Computed values

Within r2SCAN, AlGaAs2 (#26) is found to have a calculated smallest direct gap of 1.474 eV.
Al4SiC4 (P63mc) was studied in PBEsol, where its hole mass (harmonic mean over directions) equals 1.065 m_e.
Within PBEsol, CdGa2 (I4/mmm) is found to have a bulk modulus of 59 GPa.
AlZnNi4Ti2 (#164) (in the Hf2Ni4ZnAl lattice) was studied in LDA, where its density of states within about 0.2 eV of the Fermi level equals 0.824 states/eV per atom.